Calculated properties

We ran hybrid DFT (HSE06) on Al on N's site in wurtzite AlN (P63mc) (net spin 3 μB at charge +1 and 2 μB at charge 0) (remark: the carrier changes its orbital on the way; from an extrapolated curve; such barriers missed their lab check, and real ones can be far lower) and found that its classical electron-capture energy barrier from the crossing of the configuration-coordinate curves, initial charge +1 is 0.62 eV.
When the C_Si-F_C complex in 4H-SiC (hexagonal (h) Si site and quasicubic (k) C site, spin moment 0 μB (q = +3) and 1 μB (q = +2), metastable at q = +3) is calculated with HISS (remark: such barriers missed their lab check, and real ones can be far lower), the height of the crossing point above the initial-state minimum in the configuration coordinate diagram, hole capture at q = +2 is 0.23 eV and the activation barrier for capture of a hole at charge +2, Marcus model is 0.25 eV.
We ran DD-r2SCAN on the C_O-V_O complex in baddeleyite-type HfO2 (on O bonded to 4 Hf at 2.20 Å on average and O bonded to 3 Hf at 2.08 Å on average, magnetization 1 μB per cell at charge +3 and 0 μB per cell at charge +2, not the lowest-energy form at charge +3) (remark: it has rearranged away from the named sites; one charge is never the lowest (negative U); such barriers missed their lab check, and real ones can be far lower) and found that its classical electron-capture energy barrier from the crossing of the configuration-coordinate curves, initial charge +3 is 2.41 eV and its Marcus activation energy for electron capture by the defect in charge state +3 is 2.14 eV.
When the Zr_Si-Li_i complex in alpha-quartz SiO2 (P3221, No. 154) (spin magnetic moments of 1 and 0 μB in charge states 0 and -1, respectively) is calculated with hybrid DFT (HSE06) (remark: a lower electronic state was found; one vibration describes it poorly; such barriers missed their lab check, and real ones can be far lower), the classical electron-capture energy barrier from the crossing of the configuration-coordinate curves, initial charge 0 is 0.72 eV, the Marcus activation energy for electron capture by the defect in charge state 0 is 0.20 eV and the activation barrier for capture of a hole at charge -1, Marcus model is 0.89 eV.